Task: estimate the PBEsol result for a neutral vacancy on the tin sublattice in rhombohedral InSnPBr in R3m (28-atom host supercell).
Answer: D(E) averaged from about 0.4 eV below to about 0.4 eV above EF 0.353 states/eV per atom

Q: What does PBE give for a neutral vacancy on the tin sublattice (site 1 of 3) in trigonal ordered Sn0.375Ge0.625 in P3m1 (32-atom host supercell)?
A: The mean outward relaxation of the nearest neighbours around the defect is -0.338 Å and the maximum host-atom displacement Δr_max is 0.515 Å.